With harmonic transition-state theory on RPBE//rev-vdW-DF2, we obtain for the reaction Ta(NH2)F4* → Ta(NH)F4* + H* on N-terminated ε-TaN(10-11) a log10 of the forward rate constant in s⁻¹ (200 °C) of -5.3, a log10 of the forward rate constant in s⁻¹ (300 °C) of -2.1, a log10 of the forward rate constant in s⁻¹ (400 °C) of 0.1 and a log10 of the backward rate constant in s⁻¹ (300 °C, per site at unit coverages) of -9.1.
With transition-state theory on rev-vdW-DF2//r2SCAN+rVV10, we obtain for the reaction Ge-H* + ZnEt2 → Ge-ZnEt* + C2H6 (ligand exchange on a hydrogen-ended surface) on Ge(100) (2×1) surface with two H per dimer, one on each dimer atom (surface cell area 1.28 nm²) (remark: not checked against measurements) a log10 of the rate constant of crossing the barrier in s⁻¹ (from the adsorbed state, 100 °C) of -1.1, a log10 of the rate constant of crossing the barrier in s⁻¹ (from the adsorbed state, 200 °C) of 1.8, a log10 of the rate constant of crossing the barrier in s⁻¹ (from the adsorbed state, 300 °C) of 3.8 and a log10 of the rate constant of crossing the barrier in s⁻¹ (from the adsorbed state, 400 °C) of 5.1.
Calculations on C on O's site next to Ga on Al's site in α-Al2O3 (R-3c) (charge -2, C1 symmetry, local vibrational mode: the 2nd highest of 2) with PBEsol at r2SCAN's lattice (remark: its lab check passed, but had no case like this; the structure may be metastable in r2SCAN; may lie within the host's longitudinal optical band) yield a harmonic wavenumber of 887 cm-1.
Calculations on a Zn atom (bonded to 4 O; 3.34 Å from the defect) at an O vacancy (charge +2; the missing O was bonded to 4 Zn; nearest metals Zn at 2.1 Å, Zn at 2.4 Å, Zn at 2.5 Å, Zn at 2.9 Å and Ga at 3.0 Å) in a-Ga-Zn-O (cation ratio Ga:Zn = 1:2) with r2SCAN meta-GGA (remark: such values missed their lab check; a learned potential made the glass; includes a lasting rearrangement of the glass) yield a quadrupole coupling C_Q of ⁶⁷Zn of 17.8 MHz and a field-gradient asymmetry η of 0.72.
Calculations on a lattice vacancy neighboring substitutional Al in cubic diamond (carbon) (energetically preferred configuration in each charge state) with r2SCAN meta-GGA yield a relaxation volume (charge -1, Fermi level at the valence band top) of 4.8 Å³, a relaxation volume (charge -1, Fermi level at the conduction band bottom) of 3.9 Å³, a slope of the formation energy with tensile biaxial strain in the (001) plane (charge -1, Fermi level at the valence band top) of -239 meV/%, a slope of the formation energy with tensile strain under uniaxial stress along [110] (charge -1, Fermi level at the valence band top, minimum over orientations) of -241 meV/% and a slope of the formation energy with tensile strain under uniaxial stress along [110] (charge -1, Fermi level at the valence band top, maximum over orientations) of 4 meV/%.
Calculations on the aqueous-phase hydrolysis of the Ge-Si linkage by water in the GeH(SiH3)(OH)-SiH3 cluster representing SiGe (+3 explicit H2O, pure H2O, direct, no adduct) with PBE0-D3(BJ)/SMD//B3LYP-D4 (remark: this method missed its lab check; the change with temperature is unreliable; ωB97M-V's barriers for Ge and SiGe are far above those from measured etch rates) yield a log10 of the Eyring rate per bond in s⁻¹ (80 °C, in pure water) of -12.2 and a log10 of the Eyring rate per bond in s⁻¹ (160 °C, in pure water) of -9.1.
Calculations on a shorted capacitor of polar (Pca21) Hf0.5Zr0.5O2 (001) between Ti-ended TiN(111) electrodes (8 cation planes thick, ordered alloy, at -1% biaxial strain, rock-salt TiN strained to fit the film, abrupt single-domain model, polarization counted from cubic fluorite, planes counted from the interface that the polarization points away from) with r2SCAN+rVV10 (remark: not checked against measurements) yield an out-of-plane polar cation-anion offset in cation plane 2 of 0.28 Å, an out-of-plane polar cation-anion offset in cation plane 3 of 0.29 Å, an out-of-plane polar cation-anion offset in cation plane 4 of 0.29 Å, an out-of-plane polar cation-anion offset in cation plane 5 of 0.30 Å, an out-of-plane polar cation-anion offset in cation plane 6 of 0.30 Å and an out-of-plane polar cation-anion offset in cation plane 7 of 0.29 Å.
Calculations on a neutral Ga atom interacting with a neutral Cd atom in vacuum (lowest electronic state found, head-on collision, vs. center-of-mass energy) with scalar-relativistic LDA (remark: not checked against measurements) yield a distance of closest approach (at 1000 eV) of 0.629 Å and a distance of closest approach (at 3000 eV) of 0.4546 Å.
Calculations on NbNiAs (Pnma) (r2SCAN structure, axes b < a < c) with r2SCAN + Boltzmann transport with a constant mean free path (remark: this method missed its lab check; the bands' parts of the mean Hall coefficient nearly cancel, so unequal scattering could change even its sign) yield an apparent carrier density from the size of the mean Hall coefficient at 295 K of 0.385 ×10²² cm⁻³ and a Hall mobility at 295 K per nm of mean free path of 3.39 cm²/(V s).
With PBEsol ΔSCF on r2SCAN geometries, we obtain for substitutional Ge on the Zr site in m-zirconium(IV) oxide (charge 0, atom: O with 3 Zr at 2.06 to 2.12 Å, 2.9 Å from the defect) (remark: such values missed their lab check) a core-level O 1s binding-energy shift (relative to the same site in the perfect crystal) of -0.60 eV and a core-level O 1s binding-energy shift (relative to the mean over O's sites in the perfect crystal) of -0.37 eV.
With r2SCAN ΔSCF on HSE06 geometries, we obtain for an O atom (bonded to 2 Si at 1.62 to 1.65 Å with an angle of 139°; 3.3 Å from the defect's centre; 0.6 Å into the amorphous SiO2 from the Si/SiO2 interface at the channel's lower face) at a Si dangling bond (backed by three Si, a centre of the Pb family) (charge 0; spin moment 1 μB; 0.9 Å into the Si from the Si/SiO2 interface at the channel's lower face) in a stack of HfO2 on SiO2/Si(110) (remark: atoms' shifts narrowly missed their lab check; one small model of the interface; the mean of any spin-split line) a core-level O 1s binding-energy shift (relative to the mean line inside the amorphous SiO2 on the channel's upper face without the defect) of -0.79 eV.
Calculations on H2SO4 attack on a SiF3-OSiH3 cluster representing SiO2 with Si–O bond rupture in aqueous medium (extra explicit H2O: 3, etchant: 1 mol/L, preassociated, mechanism: associative, path: alternative to lowest found) with ωB97M-V/C-PCM//B3LYP-D4 (remark: this method missed its lab check) yield a Gibbs energy barrier at 25 °C (largest rise from the reactants or any minimum reached first) of 70.6 kJ/mol.
Calculations on the reaction Ru(PhEt)(chd)(g) + 8 O2(g) → Ru(s) + C6H6(g) + 8 CO2(g) + 6 H2(g) (PhEt: ethylbenzene, chd: 1,3-cyclohexadiene) with RPBE//rev-vdW-DF2 (remark: this method missed its lab check, putting depositions too far uphill) yield an electronic reaction energy of -31.49 eV, a reaction free energy with each gas at 1 bar (200 °C) of -35.83 eV, a reaction free energy with each gas at 1 bar (300 °C) of -36.54 eV and a reaction free energy with each gas at 1 bar (400 °C) of -37.27 eV.
With PW6B95-D3(BJ)//ωB97X-D3(BJ), we obtain for the gas-phase abstraction pathway from AlCl3 + SiCl3 to AlCl2 + SiCl4 a reaction enthalpy at 298 K of 26.3 kJ/mol.
Calculations on a free-standing 1.1 nm thick (100) film of Mo (Im-3m) (7 atomic layers, with 10.1 N atoms/nm² adsorbed in an ordered layer on the top face, 300 K, current along [011]) with r2SCAN meta-GGA (remark: not checked against measurements; magnetic here, unlike the bulk, perhaps spuriously; another spin state competes; for the clean film: functionals differ widely on its moments) yield a ratio to the clean film's ballistic conductance (along the same crystal direction) of 0.896.
With DFT (PBEsol), we obtain for lanthanum-doped Hf0.5Zr0.5O2 in the polar Pca2_1 phase, La on 6.25% of cation sites with compensating V_O on 1.56% of O sites (on a (111) polar-phase template at +3% epitaxial strain, in its own energetically favored orientation, one Hf15Zr15La2O63 quasirandom configuration) (remark: not checked against measurements) a shortest edge of the pseudocubic cell of 5.130 Å, a middle edge of the pseudocubic cell of 5.144 Å and a longest edge of the pseudocubic cell of 5.332 Å.
With B2GP-PLYP-D3(BJ)//ωB97X-D3(BJ), we obtain for the gas-phase dissociative electron attachment e⁻ + Si2H5(NiPr2) → SiH3SiH2NCH(CH3)2⁻ + iPr (parent molecule: (diisopropylamino)disilane) (remark: not checked against measurements) a thermochemical threshold energy at 0 K of 1.34 eV.
With r2SCAN ΔSCF on r2SCAN+rVV10 geometries, we obtain for an N atom (in C4H14N3Sn; bonded to 2 C and Sn; one of 2 alike) of the adsorbed product of the step O-Sn(NMe2)3* + NH3 → O-Sn(NH2)(NMe2)2* + HNMe2 (earlier: Sn(NMe2)4 binds at O-H and loses NMe2 as HNMe2) on low-cristobalite SiO2 (101) facet terminated by single silanols at 4.9/nm² (surface concentration Γ = 0.61 nm⁻²) (remark: its lab check passed, but had no case like this; the product may have lower forms) a core-level N 1s binding energy (from the vacuum level of the adsorbate-free surface, calibrated to one measured line) of 404.13 eV.
Calculations on C on N's site next to O on N's site in Si2N2O (Cmc21) (charge +1, C1 symmetry, atom: the defect's C, with 3 Si as neighbours) with RPBE at r2SCAN's lattice yield a single-atom (Einstein) wavenumber (stiffest axis, with all other atoms held) of 928 cm-1.
With r2SCAN-D4//ωB97X-D3(BJ), we obtain for the reactant complex of the gas-phase ligand exchange SiH3N(CH3)2 + Al(C2H5)3 → SiH2(CH2CH3)(N(CH3)2) + AlH(C2H5)2 (singlet) (remark: not checked against measurements) an enthalpy at 298 K relative to the separated reactants of -89.3 kJ/mol.
Calculations on the gas-phase reaction Zr(SiMe3)Cl3 → ZrCl3 + SiMe3 with PBE0-D3(BJ) (remark: not checked against measurements) yield a bond dissociation enthalpy at 298 K of 227.5 kJ/mol and a reaction entropy at 298 K and 1 bar of 174 J/(mol K).
With HSE06 on r2SCAN geometries, we obtain for an H atom (neighbours Zn at 1.65 Å (which has 3 O); nearest O at 2.73 and 2.78 Å) at an O vacancy holding one H (charge 0; as H on metal; the missing O was bonded to 2 In and 2 Zn; nearest metals Zn at 2.0 Å, In at 2.1 Å, In at 2.4 Å, Zn at 3.0 Å and Zn at 3.1 Å) in a-In-Zn-O (cation ratio In:Zn = 1:3) (remark: not checked against measurements; a learned potential made the glass; this form is never the stable one in HSE06) an isotropic ¹H hyperfine coupling of 102 MHz, a principal ¹H hyperfine value (smallest in size) of 98.0 MHz, a principal ¹H hyperfine value (middle in size) of 99.0 MHz and a principal ¹H hyperfine value (largest in size) of 109 MHz.
Calculations on the gas-phase dissociative ionization e⁻ + Rh(MeCp)2 → Rh(MeCp)⁺ + MeCp + 2 e⁻ with B2GP-PLYP-D3(BJ)//ωB97X-D3(BJ) (remark: not checked against measurements) yield a thermochemical threshold energy at 0 K of 10.37 eV.
Calculations on N on O's site in wurtzite ZnO (P63mc) (charge +2, spin 1/2, about Cs symmetry, nucleus: Zn with 4 O at 1.92 to 2.00 Å, 2.68 Å from the atom with the most spin) with PBEsol on HSE06 geometries (remark: this charge is never the stable one; the isotropic part lacks core polarization) yield an isotropic ⁶⁷Zn hyperfine coupling a of -5.44 MHz and an axial ⁶⁷Zn hyperfine coupling b (A∥ = a + 2b) of -0.73 MHz.